Relaxed structures from a DFT study of Mg on C's site next to interstitial H in C (Fd-3m)

They can include metastable forms and reference structures, such as a clean host or a free molecule. Learned potentials proposed many of the starting structures, and made any amorphous part.

A periodic cell (C215HMg, charge -1), relaxed in HSE06:
217
Lattice="0 0 10.6793 0 -10.6793 0 10.6793 0 0" pbc="T T T"
C 3.947 -10.311 0.39
C 0.445 -10.236 0.443
C 7.619 -10.209 0.403
C 2.226 -8.459 0.447
C 5.861 -8.397 0.39
C 9.363 -8.446 0.437
C 0.45 -6.672 0.443
C 4.009 -6.676 0.447
C 7.581 -6.656 0.44
C 2.222 -4.899 0.443
C 5.786 -4.895 0.443
C 9.349 -4.889 0.443
C 0.44 -3.119 0.443
C 3.997 -3.134 0.437
C 7.563 -3.115 0.443
C 2.207 -1.352 0.44
C 5.759 -1.389 0.403
C 9.344 -1.333 0.443
C 6.92 -9.178 1.174
C 4.728 -0.691 1.174
C 3.096 -9.357 1.343
C 10.24 -9.342 1.332
C 1.334 -7.562 1.337
C 4.907 -7.546 1.343
C 8.501 -7.523 1.343
C 3.112 -5.784 1.337
C 6.681 -5.779 1.333
C 10.245 -5.773 1.335
C 1.323 -4.015 1.335
C 4.892 -4.01 1.332
C 8.455 -4.003 1.333
C 3.073 -2.271 1.343
C 6.665 -2.229 1.329
C 10.232 -2.226 1.333
C 1.329 -0.452 1.333
C 8.458 -0.436 1.329
Mg 5.349 -9.799 1.738
C 2.218 -10.243 2.231
C 9.348 -10.232 2.224
C 0.446 -8.453 2.226
C 7.621 -8.414 2.206
C 2.206 -6.656 2.231
C 5.793 -6.668 2.231
C 9.369 -6.65 2.222
C 0.44 -4.89 2.224
C 4.003 -4.896 2.226
C 7.567 -4.891 2.225
C 2.2 -3.14 2.222
C 5.782 -3.119 2.224
C 9.345 -3.116 2.224
C 3.965 -1.391 2.206
C 0.441 -1.338 2.225
C 7.565 -1.336 2.223
C 3.958 -8.408 2.291
H 6.084 -10.534 2.889
C 1.331 -9.344 3.12
C 8.465 -9.341 3.115
C 6.68 -7.562 3.117
C 10.24 -7.558 3.116
C 3.078 -7.527 3.126
C 1.324 -5.774 3.116
C 4.894 -5.78 3.12
C 8.46 -5.778 3.115
C 3.108 -4.01 3.116
C 6.674 -4.005 3.115
C 10.232 -4.003 3.114
C 1.328 -2.231 3.115
C 4.892 -2.235 3.115
C 8.459 -2.23 3.109
C 3.112 -0.45 3.117
C 10.235 -0.445 3.115
C 6.767 -0.538 3.233
C 4.75 -9.199 3.333
C 0.443 -10.235 4.007
C 7.599 -10.244 4.042
C 2.21 -8.451 4.018
C 9.349 -8.453 4.006
C 0.443 -6.67 4.008
C 4.001 -6.66 4.018
C 7.566 -6.671 4.005
C 2.221 -4.893 4.008
C 5.785 -4.893 4.007
C 9.344 -4.891 4.006
C 0.441 -3.115 4.006
C 4.003 -3.119 4.006
C 7.564 -3.118 4.007
C 5.794 -1.37 4.042
C 2.221 -1.337 4.005
C 9.348 -1.335 4.007
C 3.97 -10.217 4.054
C 5.767 -8.42 4.054
C 3.079 -9.353 4.934
C 6.675 -9.342 4.906
C 10.237 -9.342 4.898
C 1.329 -7.561 4.901
C 8.455 -7.563 4.894
C 4.903 -7.529 4.934
C 3.111 -5.779 4.901
C 6.676 -5.78 4.899
C 10.233 -5.782 4.895
C 1.332 -4.004 4.895
C 4.892 -4.008 4.898
C 8.456 -4.004 4.895
C 3.113 -2.226 4.894
C 6.671 -2.248 4.918
C 10.234 -2.226 4.895
C 1.33 -0.446 4.899
C 4.893 -0.446 4.906
C 8.478 -0.441 4.918
C 2.204 -10.233 5.805
C 5.785 -10.235 5.791
C 9.356 -10.235 5.796
C 0.443 -8.452 5.789
C 7.566 -8.452 5.789
C 3.999 -8.449 5.8
C 2.224 -6.673 5.788
C 5.783 -6.654 5.805
C 9.345 -6.672 5.784
C 0.444 -4.894 5.785
C 4.002 -4.893 5.789
C 7.566 -4.892 5.784
C 2.223 -3.115 5.784
C 5.785 -3.126 5.796
C 9.344 -3.115 5.784
C 0.442 -1.337 5.784
C 4.003 -1.337 5.789
C 7.568 -1.339 5.793
C 1.326 -9.346 6.683
C 4.893 -9.343 6.679
C 8.459 -9.342 6.676
C 3.113 -7.563 6.682
C 6.677 -7.558 6.678
C 10.235 -7.562 6.673
C 1.335 -5.784 6.676
C 4.896 -5.776 6.683
C 8.456 -5.782 6.672
C 3.112 -4.006 6.673
C 6.674 -4.008 6.677
C 10.234 -4.005 6.674
C 1.332 -2.227 6.672
C 4.892 -2.23 6.676
C 8.457 -2.227 6.676
C 3.109 -0.447 6.678
C 6.676 -0.447 6.677
C 10.238 -0.445 6.677
C 0.443 -10.235 7.56
C 4.004 -10.237 7.564
C 7.569 -10.235 7.562
C 2.223 -8.454 7.567
C 5.787 -8.453 7.564
C 9.351 -8.451 7.56
C 0.447 -6.674 7.565
C 4.004 -6.673 7.567
C 7.569 -6.67 7.561
C 2.224 -4.896 7.565
C 5.785 -4.893 7.56
C 9.346 -4.894 7.563
C 0.444 -3.116 7.563
C 4.002 -3.121 7.56
C 7.566 -3.116 7.563
C 2.22 -1.34 7.561
C 5.785 -1.339 7.562
C 9.346 -1.337 7.563
C 6.681 -9.343 8.448
C 10.246 -9.345 8.443
C 8.463 -7.559 8.445
C 6.677 -5.773 8.443
C 4.895 -4.017 8.443
C 3.11 -2.234 8.445
C 6.675 -2.231 8.449
C 4.893 -0.452 8.448
C 1.324 -0.447 8.443
C 8.46 -0.446 8.449
C 3.112 -9.348 8.452
C 1.338 -7.565 8.456
C 4.898 -7.562 8.452
C 3.115 -5.788 8.456
C 10.237 -5.784 8.453
C 1.334 -4.007 8.453
C 8.456 -4.003 8.453
C 10.233 -2.226 8.453
C 2.204 -10.243 9.323
C 5.792 -10.241 9.335
C 9.369 -10.231 9.32
C 0.45 -8.453 9.341
C 4.008 -8.458 9.345
C 7.581 -8.449 9.325
C 2.228 -6.678 9.346
C 5.793 -6.654 9.323
C 9.35 -6.672 9.342
C 0.446 -4.896 9.343
C 4.003 -4.9 9.341
C 7.569 -4.892 9.34
C 2.222 -3.12 9.342
C 5.781 -3.139 9.32
C 9.344 -3.114 9.343
C 3.999 -1.352 9.325
C 0.442 -1.339 9.34
C 7.564 -1.335 9.341
C 4.905 -9.355 10.213
C 1.333 -9.348 10.23
C 8.499 -9.35 10.192
C 3.12 -7.57 10.239
C 10.244 -7.561 10.231
C 6.69 -7.522 10.191
C 1.337 -5.787 10.234
C 4.898 -5.783 10.23
C 8.462 -5.776 10.23
C 3.111 -4.014 10.231
C 6.675 -4.008 10.228
C 10.233 -4.004 10.232
C 4.9 -2.27 10.192
C 1.326 -2.233 10.23
C 8.453 -2.223 10.233
C 3.072 -0.461 10.191
C 6.676 -0.447 10.23
C 10.238 -0.445 10.228

A periodic cell (C215HMg, net moment 1 μB), relaxed in HSE06:
217
Lattice="0 0 10.6793 0 -10.6793 0 10.6793 0 0" pbc="T T T"
C 0.592 -3.248 0.234
C 9.254 -1.24 0.327
C 0.44 -10.223 0.438
C 4.01 -10.231 0.443
C 7.558 -10.229 0.447
C 2.229 -8.451 0.442
C 5.786 -8.457 0.444
C 9.343 -8.453 0.443
C 0.445 -6.679 0.439
C 4.016 -6.686 0.443
C 7.56 -6.679 0.444
C 2.264 -4.932 0.432
C 5.781 -4.901 0.443
C 9.343 -4.894 0.442
C 4.011 -3.117 0.438
C 7.555 -3.115 0.444
C 2.232 -1.338 0.435
C 5.784 -1.335 0.444
H 9.942 -1.941 0.645
C 3.134 -9.326 1.333
C 6.673 -9.343 1.334
C 10.235 -9.34 1.334
C 1.336 -7.564 1.332
C 4.899 -7.571 1.334
C 8.451 -7.567 1.334
C 3.134 -5.804 1.328
C 6.654 -5.806 1.336
C 10.227 -5.791 1.328
C 1.384 -4.053 1.269
C 4.895 -4.007 1.333
C 8.407 -4.035 1.348
C 3.126 -2.219 1.328
C 6.67 -2.227 1.335
C 1.365 -0.402 1.33
C 4.898 -0.442 1.334
C 8.45 -0.444 1.334
Mg 0.005 -2.64 1.832
C 2.263 -10.194 2.226
C 5.786 -10.233 2.226
C 9.348 -10.229 2.225
C 7.563 -8.456 2.225
C 0.446 -8.449 2.226
C 4.014 -8.448 2.225
C 2.228 -6.676 2.222
C 5.776 -6.686 2.224
C 9.338 -6.68 2.225
C 0.434 -4.913 2.216
C 4.007 -4.9 2.222
C 7.524 -4.93 2.22
C 2.249 -3.108 2.214
C 5.78 -3.118 2.227
C 4.012 -1.33 2.225
C 7.557 -1.343 2.231
C 9.106 -3.269 2.395
C 0.653 -1.057 2.436
C 1.342 -9.325 3.122
C 4.899 -9.341 3.116
C 8.454 -9.344 3.116
C 3.117 -7.561 3.115
C 6.67 -7.57 3.116
C 10.232 -7.564 3.116
C 1.332 -5.784 3.112
C 4.891 -5.789 3.116
C 8.439 -5.802 3.119
C 3.116 -4.005 3.114
C 6.656 -4.013 3.123
C 4.895 -2.224 3.116
C 3.136 -0.431 3.121
C 6.673 -0.446 3.116
C 10.163 -4.061 3.171
C 1.398 -2.171 3.177
C 8.395 -2.248 3.162
C 10.237 -0.399 3.153
C 0.448 -10.192 4.047
C 4.015 -10.226 4.01
C 7.564 -10.236 4.005
C 5.785 -8.455 4.006
C 9.343 -8.452 4.009
C 2.23 -8.445 4.009
C 0.442 -6.677 4.008
C 4.003 -6.674 4.005
C 7.557 -6.683 4.008
C 2.22 -4.892 4.001
C 5.776 -4.9 4.008
C 9.328 -4.937 4.049
C 0.433 -3.11 4.033
C 4.008 -3.114 4.008
C 7.518 -3.112 4.05
C 5.781 -1.335 4.011
C 9.335 -1.338 4.017
C 2.272 -1.315 4.052
C 3.118 -9.339 4.897
C 6.674 -9.345 4.896
C 10.233 -9.325 4.915
C 1.336 -7.561 4.897
C 4.894 -7.564 4.895
C 8.45 -7.568 4.898
C 3.113 -5.784 4.893
C 6.669 -5.788 4.897
C 10.227 -5.806 4.915
C 1.334 -4.005 4.897
C 4.891 -4.008 4.898
C 8.437 -4.012 4.915
C 3.136 -2.222 4.916
C 6.65 -2.228 4.919
C 10.227 -2.22 4.909
C 1.342 -0.43 4.917
C 4.898 -0.442 4.898
C 8.451 -0.444 4.9
C 2.232 -10.225 5.795
C 5.786 -10.233 5.786
C 9.342 -10.23 5.79
C 4.006 -8.452 5.786
C 7.562 -8.456 5.786
C 0.445 -8.445 5.793
C 2.225 -6.673 5.783
C 5.782 -6.676 5.786
C 9.342 -6.686 5.795
C 0.441 -4.9 5.788
C 4.002 -4.896 5.783
C 7.556 -4.901 5.794
C 2.228 -3.114 5.788
C 5.773 -3.116 5.796
C 9.337 -3.118 5.793
C 0.446 -1.33 5.793
C 4.016 -1.333 5.795
C 7.557 -1.335 5.791
C 1.338 -9.339 6.678
C 4.896 -9.343 6.675
C 8.452 -9.342 6.675
C 3.116 -7.564 6.674
C 6.673 -7.566 6.675
C 10.233 -7.567 6.677
C 1.336 -5.788 6.672
C 4.894 -5.786 6.674
C 8.45 -5.79 6.678
C 3.117 -4.007 6.672
C 6.668 -4.009 6.679
C 10.232 -4.007 6.675
C 1.337 -2.224 6.675
C 4.896 -2.226 6.678
C 8.45 -2.225 6.677
C 3.12 -0.441 6.678
C 6.672 -0.443 6.676
C 10.233 -0.441 6.677
C 0.447 -10.229 7.561
C 4.007 -10.233 7.566
C 7.561 -10.232 7.561
C 2.227 -8.454 7.565
C 5.785 -8.455 7.565
C 9.344 -8.451 7.561
C 0.444 -6.683 7.556
C 4.006 -6.676 7.563
C 7.563 -6.677 7.567
C 2.228 -4.898 7.557
C 5.784 -4.898 7.565
C 9.342 -4.901 7.561
C 0.447 -3.117 7.559
C 4.014 -3.115 7.555
C 7.559 -3.118 7.563
C 2.232 -1.334 7.56
C 5.781 -1.336 7.561
C 9.342 -1.333 7.561
C 10.233 -9.332 8.441
C 1.337 -7.567 8.45
C 10.236 -5.804 8.435
C 1.342 -4.011 8.438
C 4.897 -4.008 8.45
C 3.137 -2.228 8.432
C 6.663 -2.225 8.443
C 10.234 -2.225 8.446
C 1.337 -0.443 8.448
C 8.449 -0.441 8.444
C 3.117 -9.344 8.454
C 6.674 -9.344 8.454
C 4.896 -7.566 8.453
C 8.453 -7.566 8.454
C 3.117 -5.787 8.45
C 6.674 -5.787 8.455
C 8.453 -4.007 8.45
C 4.897 -0.443 8.454
C 2.226 -10.234 9.342
C 5.785 -10.233 9.343
C 9.346 -10.21 9.317
C 0.446 -8.452 9.339
C 4.007 -8.456 9.343
C 7.563 -8.454 9.343
C 2.229 -6.681 9.338
C 5.786 -6.677 9.343
C 9.343 -6.678 9.34
C 0.439 -4.927 9.307
C 4.012 -4.9 9.337
C 7.564 -4.896 9.344
C 2.263 -3.11 9.301
C 5.783 -3.117 9.34
C 9.344 -3.116 9.331
C 0.448 -1.334 9.328
C 4.01 -1.335 9.338
C 7.541 -1.337 9.319
C 1.337 -9.34 10.23
C 4.898 -9.344 10.232
C 8.453 -9.34 10.23
C 3.119 -7.567 10.23
C 6.675 -7.567 10.232
C 10.234 -7.566 10.231
C 1.339 -5.799 10.221
C 4.897 -5.79 10.23
C 8.454 -5.786 10.234
C 3.131 -4.01 10.219
C 6.671 -4.006 10.233
C 10.251 -4.035 10.187
C 1.375 -2.244 10.178
C 4.897 -2.225 10.231
C 8.42 -2.214 10.195
C 3.119 -0.444 10.231
C 6.67 -0.445 10.23
C 10.222 -0.409 10.19

A periodic cell (C215HMg, charge +1, net moment 2 μB), relaxed in HSE06:
217
Lattice="0 0 10.6793 0 -10.6793 0 10.6793 0 0" pbc="T T T"
C 0.446 -10.237 0.443
C 4 -10.238 0.44
C 7.565 -10.238 0.442
C 2.221 -8.455 0.441
C 5.782 -8.455 0.443
C 9.348 -8.455 0.442
C 0.449 -6.672 0.44
C 4.001 -6.672 0.446
C 7.566 -6.672 0.443
C 2.225 -4.893 0.444
C 5.782 -4.89 0.446
C 9.348 -4.89 0.44
C 0.446 -3.114 0.443
C 4.003 -3.115 0.444
C 7.565 -3.111 0.441
C 2.224 -1.336 0.443
C 5.782 -1.339 0.44
C 9.347 -1.336 0.443
C 6.672 -9.35 1.325
C 3.103 -9.347 1.323
C 10.238 -9.345 1.329
C 1.342 -7.563 1.325
C 4.889 -7.566 1.329
C 8.46 -7.562 1.325
C 3.115 -5.783 1.335
C 6.676 -5.779 1.329
C 10.243 -5.778 1.324
C 1.336 -4.003 1.332
C 4.893 -4.005 1.335
C 8.457 -3.993 1.323
C 3.113 -2.226 1.332
C 6.674 -2.232 1.325
C 10.236 -2.223 1.332
C 4.889 -0.453 1.324
C 1.333 -0.447 1.332
C 8.455 -0.449 1.329
C 2.221 -10.238 2.219
C 5.777 -10.249 2.204
C 9.347 -10.237 2.22
C 0.462 -8.455 2.206
C 3.983 -8.458 2.202
C 7.571 -8.46 2.21
C 2.227 -6.672 2.22
C 5.782 -6.672 2.218
C 9.359 -6.667 2.204
C 0.449 -4.891 2.221
C 4.005 -4.894 2.224
C 7.568 -4.873 2.202
C 2.225 -3.115 2.222
C 5.782 -3.116 2.22
C 9.348 -3.111 2.219
C 7.565 -1.352 2.206
C 0.445 -1.335 2.222
C 4.001 -1.339 2.221
C 4.847 -9.365 3.066
C 1.337 -9.346 3.109
C 8.456 -9.346 3.105
C 3.109 -7.566 3.109
C 6.681 -7.571 3.08
C 10.273 -7.561 3.077
C 1.343 -5.779 3.109
C 4.896 -5.786 3.116
C 8.475 -5.737 3.066
C 3.115 -4.005 3.113
C 6.676 -3.999 3.109
C 10.243 -3.994 3.108
C 1.334 -2.224 3.112
C 4.889 -2.232 3.109
C 8.456 -2.227 3.109
C 3.104 -0.453 3.108
C 6.671 -0.484 3.077
C 10.235 -0.445 3.114
C 5.721 -8.513 3.94
C 7.623 -6.61 3.94
C 7.562 -10.279 3.974
C 0.448 -10.236 4.003
C 3.984 -10.249 3.997
C 2.223 -8.455 4.002
C 9.389 -8.452 3.974
C 0.462 -6.667 3.997
C 3.999 -6.672 4.002
C 2.227 -4.89 4.002
C 5.782 -4.889 4.002
C 9.359 -4.874 3.997
C 0.449 -3.11 4.001
C 4.001 -3.116 4.002
C 7.566 -3.113 4.002
C 5.777 -1.351 3.997
C 2.221 -1.339 4.001
C 9.346 -1.338 4.003
C 6.493 -9.59 4.712
C 8.7 -7.382 4.712
C 3.106 -9.35 4.892
C 10.246 -9.346 4.897
C 1.339 -7.563 4.892
C 4.861 -7.571 4.901
C 3.109 -5.779 4.896
C 6.681 -5.751 4.901
C 10.273 -5.747 4.891
C 1.342 -3.995 4.893
C 4.889 -3.999 4.896
C 8.46 -3.996 4.892
C 3.106 -2.232 4.893
C 6.673 -2.229 4.892
C 10.238 -2.226 4.893
C 4.857 -0.484 4.891
C 8.456 -0.456 4.897
C 1.336 -0.449 4.893
Mg 7.065 -7.955 5.285
C 5.754 -10.279 5.781
C 9.376 -10.266 5.795
C 2.222 -10.238 5.785
C 0.452 -8.455 5.785
C 3.99 -8.46 5.79
C 2.223 -6.672 5.785
C 5.721 -6.61 5.843
C 9.389 -6.644 5.781
C 0.462 -4.876 5.784
C 3.983 -4.873 5.788
C 7.571 -4.88 5.79
C 2.221 -3.111 5.785
C 5.782 -3.113 5.785
C 9.348 -3.112 5.785
C 3.986 -1.352 5.784
C 0.455 -1.345 5.785
C 7.565 -1.341 5.785
H 7.981 -8.872 6.201
C 1.337 -9.347 6.676
C 4.886 -9.346 6.676
C 3.106 -7.562 6.68
C 10.246 -7.568 6.676
C 1.337 -5.779 6.676
C 8.456 -5.776 6.676
C 4.847 -5.737 6.695
C 3.103 -3.993 6.677
C 6.672 -3.996 6.68
C 10.238 -4 6.675
C 1.337 -2.227 6.674
C 4.89 -2.227 6.676
C 8.457 -2.227 6.676
C 6.678 -0.456 6.676
C 10.256 -0.467 6.674
C 3.11 -0.449 6.675
C 8.567 -9.457 6.787
C 6.492 -7.382 6.92
C 7.576 -10.266 7.595
C 0.453 -10.239 7.569
C 4.001 -10.237 7.566
C 2.222 -8.455 7.568
C 5.754 -8.452 7.608
C 9.376 -8.466 7.595
C 0.448 -6.673 7.566
C 3.984 -6.667 7.579
C 7.562 -6.644 7.608
C 2.221 -4.89 7.568
C 5.777 -4.874 7.579
C 9.347 -4.89 7.566
C 0.446 -3.113 7.566
C 4 -3.111 7.568
C 7.565 -3.112 7.568
C 2.224 -1.336 7.566
C 5.783 -1.338 7.566
C 9.349 -1.343 7.569
C 3.11 -9.345 8.458
C 6.678 -9.346 8.465
C 10.256 -9.345 8.476
C 1.336 -7.563 8.458
C 4.857 -7.561 8.493
C 8.456 -7.568 8.465
C 3.104 -5.778 8.462
C 10.235 -5.784 8.454
C 6.671 -5.747 8.493
C 1.333 -4.003 8.456
C 4.889 -3.994 8.462
C 8.455 -4 8.458
C 3.113 -2.223 8.456
C 6.674 -2.226 8.458
C 10.237 -2.227 8.457
C 8.455 -0.467 8.476
C 1.337 -0.448 8.457
C 4.894 -0.445 8.454
C 2.224 -10.237 9.345
C 5.783 -10.236 9.347
C 2.221 -6.672 9.348
C 9.346 -6.673 9.347
C 0.445 -4.893 9.344
C 4.001 -4.891 9.348
C 2.224 -3.114 9.345
C 5.782 -3.11 9.348
C 9.347 -3.113 9.345
C 0.446 -1.336 9.345
C 4.003 -1.335 9.344
C 9.349 -10.239 9.352
C 0.455 -8.456 9.354
C 3.986 -8.455 9.361
C 7.565 -8.455 9.351
C 5.777 -6.667 9.36
C 7.565 -4.876 9.361
C 7.566 -1.345 9.354
C 1.337 -9.345 10.236
C 4.89 -9.346 10.236
C 8.457 -9.347 10.236
C 3.106 -7.563 10.241
C 6.673 -7.563 10.238
C 10.238 -7.563 10.235
C 1.334 -5.782 10.233
C 4.889 -5.779 10.241
C 8.456 -5.779 10.236
C 3.113 -4.003 10.235
C 6.674 -3.995 10.241
C 10.236 -4.003 10.232
C 1.335 -2.225 10.234
C 4.892 -2.224 10.233
C 8.455 -2.227 10.236
C 3.113 -0.447 10.232
C 6.674 -0.449 10.235
C 10.237 -0.448 10.236

A periodic cell (C215HMg, net moment 1 μB), relaxed in HSE06:
217
Lattice="0 0 10.6793 0 -10.6793 0 10.6793 0 0" pbc="T T T"
C 0.444 -10.235 0.441
C 3.999 -10.237 0.44
C 7.564 -10.236 0.44
C 2.22 -8.453 0.442
C 5.781 -8.454 0.443
C 9.346 -8.454 0.441
C 0.448 -6.671 0.441
C 3.999 -6.671 0.447
C 7.565 -6.672 0.444
C 2.224 -4.892 0.445
C 5.782 -4.89 0.447
C 9.346 -4.889 0.441
C 0.444 -3.113 0.443
C 4.002 -3.115 0.444
C 7.564 -3.108 0.44
C 2.222 -1.336 0.442
C 5.781 -1.338 0.439
C 9.345 -1.335 0.441
C 3.102 -9.346 1.323
C 6.672 -9.349 1.326
C 10.238 -9.344 1.328
C 1.343 -7.564 1.324
C 4.889 -7.565 1.33
C 8.459 -7.562 1.327
C 3.115 -5.783 1.336
C 6.676 -5.779 1.331
C 10.24 -5.779 1.326
C 1.335 -4.003 1.333
C 4.893 -4.005 1.335
C 8.455 -3.993 1.323
C 3.112 -2.227 1.332
C 6.673 -2.231 1.325
C 10.234 -2.223 1.331
C 4.888 -0.453 1.323
C 1.331 -0.446 1.331
C 8.455 -0.448 1.328
C 2.22 -10.238 2.218
C 5.777 -10.248 2.203
C 9.346 -10.235 2.219
C 0.466 -8.451 2.201
C 3.982 -8.457 2.203
C 7.57 -8.46 2.213
C 2.226 -6.672 2.221
C 5.784 -6.674 2.222
C 9.358 -6.669 2.207
C 0.448 -4.892 2.221
C 4.005 -4.895 2.226
C 7.569 -4.875 2.204
C 2.224 -3.115 2.222
C 5.782 -3.118 2.221
C 9.347 -3.112 2.219
C 7.565 -1.353 2.205
C 0.444 -1.335 2.221
C 4 -1.34 2.22
C 4.845 -9.364 3.066
C 1.338 -9.345 3.107
C 8.463 -9.341 3.106
C 3.109 -7.565 3.11
C 6.684 -7.57 3.089
C 10.276 -7.569 3.075
C 1.341 -5.78 3.111
C 4.897 -5.787 3.118
C 8.465 -5.746 3.075
C 3.115 -4.006 3.113
C 6.676 -4.002 3.11
C 10.239 -3.998 3.11
C 1.333 -2.225 3.111
C 4.889 -2.234 3.109
C 8.456 -2.228 3.109
C 3.103 -0.454 3.107
C 6.672 -0.485 3.076
C 10.235 -0.445 3.112
C 5.72 -8.508 3.94
C 7.568 -10.277 3.973
C 0.45 -10.236 4.001
C 3.98 -10.249 3.996
C 2.222 -8.455 4.001
C 9.399 -8.435 3.963
C 0.46 -6.668 3.997
C 4 -6.674 4.004
C 7.628 -6.626 3.955
C 2.226 -4.891 4.002
C 5.785 -4.895 4.007
C 9.356 -4.88 3.999
C 0.448 -3.112 4.001
C 4.001 -3.118 4.002
C 7.565 -3.115 4.002
C 5.775 -1.353 3.996
C 2.22 -1.34 4
C 9.346 -1.338 4.002
C 6.462 -9.622 4.685
C 8.664 -7.431 4.746
C 3.104 -9.349 4.892
C 10.249 -9.345 4.89
C 1.338 -7.562 4.892
C 4.864 -7.569 4.905
C 3.11 -5.779 4.897
C 6.682 -5.766 4.905
C 10.27 -5.752 4.899
C 1.342 -3.995 4.894
C 4.89 -4.002 4.896
C 8.458 -4 4.893
C 3.104 -2.234 4.893
C 6.672 -2.23 4.892
C 10.238 -2.227 4.892
C 4.85 -0.487 4.89
C 8.46 -0.456 4.898
C 1.336 -0.45 4.891
Mg 7.065 -8.039 5.333
C 5.744 -10.28 5.781
C 9.387 -10.27 5.796
C 2.221 -10.238 5.784
C 0.451 -8.454 5.783
C 3.989 -8.459 5.791
C 2.222 -6.672 5.785
C 9.389 -6.644 5.767
C 0.463 -4.875 5.781
C 3.982 -4.873 5.791
C 7.569 -4.888 5.791
C 2.221 -3.112 5.784
C 5.782 -3.115 5.785
C 9.346 -3.113 5.784
C 3.983 -1.354 5.784
C 0.456 -1.347 5.784
C 7.564 -1.339 5.783
C 5.727 -6.618 5.854
H 8.252 -8.737 6.076
C 1.336 -9.346 6.676
C 4.881 -9.341 6.682
C 3.104 -7.561 6.681
C 10.245 -7.563 6.674
C 1.337 -5.778 6.675
C 8.455 -5.785 6.675
C 4.849 -5.742 6.69
C 3.103 -3.993 6.676
C 6.672 -3.999 6.679
C 10.237 -4.001 6.674
C 1.337 -2.228 6.673
C 4.889 -2.227 6.675
C 8.455 -2.226 6.675
C 6.673 -0.45 6.67
C 10.26 -0.469 6.672
C 3.107 -0.449 6.675
C 8.571 -9.439 6.763
C 6.503 -7.41 6.911
C 0.454 -10.238 7.568
C 3.997 -10.235 7.567
C 7.564 -10.235 7.568
C 2.221 -8.454 7.568
C 9.382 -8.465 7.598
C 5.736 -8.431 7.623
C 0.447 -6.672 7.565
C 3.982 -6.667 7.58
C 7.55 -6.644 7.611
C 2.22 -4.889 7.568
C 5.778 -4.877 7.578
C 9.343 -4.893 7.564
C 0.443 -3.113 7.565
C 4 -3.111 7.568
C 7.564 -3.112 7.566
C 2.222 -1.336 7.566
C 5.782 -1.335 7.564
C 9.347 -1.339 7.564
C 3.107 -9.344 8.46
C 6.667 -9.335 8.46
C 10.258 -9.342 8.476
C 1.335 -7.561 8.458
C 4.848 -7.566 8.5
C 8.454 -7.564 8.463
C 3.103 -5.778 8.462
C 10.233 -5.783 8.453
C 6.678 -5.749 8.493
C 1.331 -4.002 8.455
C 4.889 -3.996 8.461
C 8.454 -4 8.457
C 3.112 -2.223 8.455
C 6.672 -2.223 8.455
C 10.234 -2.225 8.455
C 8.45 -0.45 8.46
C 1.336 -0.447 8.456
C 4.892 -0.443 8.454
C 2.222 -10.236 9.345
C 5.781 -10.233 9.345
C 9.346 -10.234 9.347
C 7.562 -8.452 9.348
C 2.219 -6.67 9.349
C 9.344 -6.673 9.347
C 0.443 -4.892 9.343
C 4 -4.891 9.348
C 2.222 -3.113 9.344
C 5.781 -3.109 9.347
C 9.344 -3.112 9.343
C 0.444 -1.335 9.343
C 4.002 -1.334 9.343
C 7.564 -1.336 9.345
C 0.455 -8.454 9.355
C 3.978 -8.451 9.368
C 5.775 -6.666 9.361
C 7.561 -4.873 9.364
C 1.336 -9.343 10.237
C 4.887 -9.344 10.237
C 8.454 -9.344 10.234
C 3.102 -7.563 10.245
C 6.671 -7.561 10.238
C 10.237 -7.562 10.235
C 1.332 -5.781 10.233
C 4.889 -5.779 10.242
C 8.454 -5.778 10.237
C 3.112 -4.002 10.235
C 6.674 -3.993 10.242
C 10.234 -4.002 10.231
C 1.333 -2.224 10.233
C 4.891 -2.224 10.232
C 8.453 -2.222 10.231
C 3.112 -0.446 10.232
C 6.672 -0.446 10.232
C 10.234 -0.446 10.233
